compound  system  method  surface energy [J/m2]
kroehnkite Na2Cu(SO4)2·2H2O  (0 1 0) surface, outermost layer H, subsurface O  r²SCAN  0.28